DFT results

## monoclinic SnSSe in C2/m, monoclinic, two-dimensional structure, 3 monolayers
PBE+D3(BJ) results
ionization potential: 6.14 eV

## Bi3SbSeSTe4, neutral Sb-on-Bi antisite (next to 1 Se and 5 Te) in a sheet, 20-atom cell
GGA-PBE results
remark: doubtful
ionization potential: 5.23 eV